First-principles data

Crystal  Space group  Theory  Remark  ΔH_mix relative to NaBiTe2 (R-3m) and NaSbTe2 (R-3m) [meV atom⁻¹]
Na3Bi2SbTe6  C2/m  HSE06  doubtful: it includes the strain energy of another functional's geometry  0.399